Relaxed structures from a DFT study of the aqueous equilibrium [Co(C3H4N2)2(H2O)4]²⁺ ⇌ [Co(C3H4N2)2(OH)(H2O)2]⁺ + H2O + H⁺; ligand, in any protonation state: imidazole

They can include metastable forms and fragments. Learned potentials proposed many of the starting structures.

A dissolved species (6 C, 1 Co, 11 H, 4 N and 2 O atoms, charge +1, quartet), relaxed in B3LYP-D4 in a continuum of water:
24
pbc="F F F"
Co -0.935 -0.931 -0.068
C 2.545 -1.863 2.114
C 1.438 -2.207 1.382
N 0.765 -1.053 1.02
C 1.452 -0.031 1.524
N 2.531 -0.488 2.188
H 3.326 -2.461 2.577
H 1.081 -3.193 1.092
H 1.201 1.022 1.423
C -1.243 3.184 -0.908
C -1.187 2.117 -0.049
N -1.074 0.952 -0.789
C -1.063 1.309 -2.07
N -1.163 2.648 -2.175
H -1.33 4.253 -0.735
H -1.218 2.104 1.038
H -0.984 0.637 -2.922
O -0.448 -2.111 -1.73
O -2.509 -1.759 0.581
H -2.873 -1.353 1.381
H -0.857 -1.855 -2.573
H 3.22 0.094 2.663
H -1.177 3.172 -3.049
H 0.502 -2.189 -1.916

A dissolved species (6 C, 1 Co, 13 H, 4 N and 3 O atoms, charge +1, quartet), relaxed in B3LYP-D4 in a continuum of water:
27
pbc="F F F"
Co 0.386 0.925 0.568
C 2.066 -1.337 -2.611
C 1.09 -0.53 -2.083
N 1.433 -0.2 -0.784
C 2.595 -0.797 -0.532
N 3.004 -1.488 -1.614
H 2.174 -1.807 -3.585
H 0.174 -0.17 -2.542
H 3.152 -0.749 0.401
C -3.507 -0.765 0.48
C -2.418 -0.196 -0.129
N -1.472 0.11 0.834
C -1.982 -0.267 2.003
N -3.208 -0.797 1.825
H -4.447 -1.144 0.087
H -2.249 0.009 -1.182
H -1.5 -0.173 2.973
O 0.955 2.65 1.176
O -0.546 2.006 -1.295
O 1.209 0.008 2.369
H 0.742 3.374 0.571
H 2.116 0.295 2.559
H 0.13 2.544 -1.734
H -3.808 -1.157 2.565
H 1.252 -0.961 2.349
H 3.865 -2.03 -1.675
H -1.209 2.647 -0.996

A dissolved species (6 C, 1 Co, 11 H, 4 N and 2 O atoms, charge +1, quartet), relaxed in B3LYP-D4 in a continuum of water:
24
pbc="F F F"
Co -0.684 0.87 -0.732
C 0.325 -3.17 -1.34
C -0.207 -2.142 -0.604
N -0.075 -0.964 -1.319
C 0.524 -1.275 -2.466
N 0.778 -2.596 -2.509
H 0.421 -4.234 -1.142
H -0.665 -2.165 0.382
H 0.779 -0.582 -3.265
C 0.689 0.687 3.248
C 0.741 0.339 1.922
N -0.266 1.005 1.246
C -0.913 1.742 2.144
N -0.361 1.571 3.361
H 1.292 0.391 4.102
H 1.421 -0.339 1.414
H -1.763 2.392 1.948
O 0.633 2.079 -1.824
O -2.364 1.578 -1.25
H 0.725 2.994 -1.51
H -3.125 1.138 -0.844
H 1.231 -3.084 -3.279
H 1.541 1.742 -1.901
H -0.675 2.023 4.219

A dissolved species (6 C, 1 Co, 13 H, 4 N and 3 O atoms, charge +1, quartet), relaxed in B3LYP-D4 in a continuum of water:
27
pbc="F F F"
Co 0.479 0.6 -0.872
C -0.729 -3.453 -0.866
C -0.961 -2.102 -0.824
N 0.25 -1.435 -0.873
C 1.196 -2.365 -0.947
N 0.639 -3.593 -0.946
H -1.399 -4.309 -0.847
H -1.906 -1.569 -0.759
H 2.268 -2.189 -1.004
C -0.944 1.769 2.952
C -0.201 0.963 2.128
N -0.327 1.412 0.826
C -1.131 2.471 0.863
N -1.518 2.714 2.13
H -1.113 1.756 4.026
H 0.403 0.096 2.381
H -1.443 3.07 0.01
O 1.608 1.561 -2.081
O -1.333 0.917 -2.046
O 2.435 0.196 0.37
H 2.524 1.643 -1.782
H -1.319 0.443 -2.893
H 2.706 1.006 0.829
H -2.132 3.472 2.424
H 1.15 -4.472 -0.998
H -1.488 1.845 -2.283
H 2.286 -0.446 1.081

A dissolved species with 12 outer waters (6 C, 1 Co, 37 H, 4 N and 15 O atoms, charge +1, quartet), relaxed in B3LYP-D4 in a continuum of water:
63
pbc="F F F"
Co -0.515 0.802 -0.596
C 1.189 -0.465 -4.278
C 0.536 0.468 -3.511
N 0.325 -0.058 -2.25
C 0.838 -1.287 -2.263
N 1.364 -1.566 -3.469
H 1.534 -0.443 -5.308
H 0.213 1.469 -3.778
H 0.842 -1.983 -1.427
C -4.324 -0.895 0.197
C -3.464 -0.2 -0.616
N -2.265 -0.019 0.051
C -2.408 -0.594 1.245
N -3.635 -1.126 1.367
H -5.343 -1.24 0.047
H -3.62 0.174 -1.624
H -1.651 -0.643 2.023
O 0.063 2.536 0.124
O -1.799 2.024 -2.08
O 0.761 -0.28 0.748
H -0.261 3.279 -0.404
H 0.824 0.156 1.642
H -1.241 2.766 -2.426
H -3.945 -1.69 2.179
H 0.515 -1.216 0.943
H 1.821 -2.456 -3.737
H -2.522 2.457 -1.603
O -4.027 -3.004 3.45
H -3.319 -3.541 3.015
H -3.659 -2.746 4.309
O 0.884 0.899 3.166
H 1.706 1.448 3.126
H 0.135 1.538 3.053
O 2.46 3.352 -2.607
H 2.603 3.143 -1.651
H 2.57 2.502 -3.061
O -2.123 -4.394 2.028
H -2.507 -4.581 1.158
H -1.333 -3.831 1.843
O 0.126 -2.801 1.68
H 0.894 -3.386 1.593
H 0.183 -2.429 2.601
O 2.634 -3.979 -4.266
H 2.037 -4.743 -4.315
H 3.347 -4.268 -3.674
O 2.688 2.674 0.074
H 2.981 1.747 -0.085
H 1.681 2.616 0.12
O 0.154 -1.568 4.084
H 0.486 -0.665 3.86
H 0.752 -1.902 4.769
O -0.179 4.012 -3.015
H 0.772 3.796 -2.839
H -0.329 4.865 -2.581
O 3.319 -0.021 -0.237
H 3.334 -0.282 -1.17
H 2.403 -0.225 0.071
O -1.1 2.642 2.493
H -1.937 2.163 2.407
H -0.703 2.64 1.567
O 3.126 2.436 2.79
H 3.014 2.625 1.824
H 3.096 3.302 3.224

A dissolved species with 12 outer waters (6 C, 1 Co, 35 H, 4 N and 14 O atoms, charge +1, quartet), relaxed in B3LYP-D4 in a continuum of water:
60
pbc="F F F"
Co -0.411 0.499 1.837
C 2.119 -2.867 1.999
C 1.409 -1.86 2.606
N 0.696 -1.176 1.638
C 0.97 -1.762 0.475
N 1.824 -2.784 0.658
H 2.794 -3.619 2.398
H 1.363 -1.581 3.655
H 0.577 -1.469 -0.496
C -0.269 1.398 5.948
C 0.322 1.11 4.744
N -0.667 0.951 3.789
C -1.831 1.14 4.402
N -1.625 1.411 5.705
H 0.145 1.59 6.934
H 1.376 1.005 4.5
H -2.815 1.089 3.94
O 0.822 1.908 1.08
O -2.077 0.428 0.86
H 0.444 2.822 0.943
H -2.67 -0.276 1.162
H 2.201 -3.352 -0.119
H 1.298 1.652 0.247
H -2.355 1.593 6.392
O 2.453 -3.736 -1.894
H 2.456 -2.832 -2.297
H 3.101 -4.282 -2.395
O 2.041 1.148 -1.232
H 1.333 1.492 -1.839
H 2.823 1.692 -1.415
O -0.081 1.947 -2.692
H -0.017 1.82 -3.651
H -0.763 1.286 -2.376
O 2.105 -1.206 -2.91
H 2.182 -0.467 -2.273
H 1.13 -1.323 -3.037
O -0.267 4.317 0.757
H 0.381 5.031 0.863
H -0.574 4.382 -0.185
O -1.137 4.326 -1.82
H -0.784 5.05 -2.359
H -0.748 3.502 -2.206
O -0.584 -1.729 -3.195
H -1.117 -1.1 -2.657
H -0.591 -2.585 -2.708
O -1.917 0.234 -1.783
H -1.931 0.259 -0.78
H -2.75 0.689 -2.046
O -3.47 2.628 0.349
H -4.182 2.707 1
H -2.958 1.806 0.613
O -4.133 1.864 -2.194
H -5.002 1.436 -2.195
H -4.007 2.191 -1.266
O 4.243 -5.373 -3.239
H 4.028 -5.475 -4.179
H 5.154 -5.039 -3.235
O -0.257 -4.203 -1.927
H 0.73 -4.129 -1.902
H -0.529 -4.18 -0.997

A dissolved species with 12 outer waters (6 C, 1 Co, 39 H, 4 N and 16 O atoms, charge +1, quartet), relaxed in B3LYP-D4 in a continuum of water:
66
pbc="F F F"
Co 0.856 0.065 -0.637
C 2.953 -1.077 -4.217
C 2.026 -0.326 -3.535
N 2.045 -0.687 -2.203
C 2.965 -1.638 -2.085
N 3.534 -1.901 -3.28
H 3.244 -1.098 -5.265
H 1.357 0.444 -3.909
H 3.236 -2.149 -1.165
C -2.491 -2.278 -1.975
C -1.402 -1.471 -2.206
N -0.799 -1.17 -1.001
C -1.509 -1.787 -0.064
N -2.536 -2.464 -0.611
H -3.218 -2.726 -2.646
H -1.017 -1.092 -3.149
H -1.314 -1.767 1.003
O 2.282 1.434 -0.059
O -0.132 1.524 -1.998
O 1.607 -1.394 0.824
H 2.797 1.737 -0.819
H 2.439 -1.029 1.198
H 0.188 2.449 -1.874
H -3.209 -3.004 -0.039
H 0.988 -1.4 1.59
H 4.276 -2.6 -3.454
H -1.056 1.545 -1.664
O -0.452 0.988 1.029
H -0.059 1.853 1.26
H -1.297 1.193 0.561
O 5.571 -3.83 -3.818
H 6.462 -3.527 -3.582
H 5.462 -4.662 -3.33
O -2.014 -2.842 3.452
H -2.394 -2.68 4.328
H -1.345 -2.125 3.326
O -1.282 4.684 1.537
H -1.553 4.468 2.443
H -0.469 4.153 1.381
O 2.155 0.111 4.178
H 2.061 0.999 4.554
H 2.716 0.229 3.372
O 0.638 4.148 -1.514
H -0.143 4.718 -1.574
H 0.811 4.054 -0.55
O -0.107 -0.906 2.974
H 0.632 -0.546 3.521
H -0.369 -0.163 2.382
O -3.935 -3.63 1.551
H -4.739 -3.086 1.704
H -3.281 -3.319 2.217
O -3.294 4.126 -0.215
H -3.176 4.698 -0.989
H -2.561 4.373 0.405
O 3.573 0.25 1.833
H 4.535 0.268 1.726
H 3.172 0.794 1.07
O 1.127 3.351 1.107
H 1.714 3.739 1.771
H 1.667 2.595 0.639
O -2.547 1.571 -0.632
H -2.914 2.488 -0.527
H -3.299 0.981 -0.79
O -6.266 -2.098 1.835
H -6.833 -2.394 2.565
H -6.078 -1.168 2.04
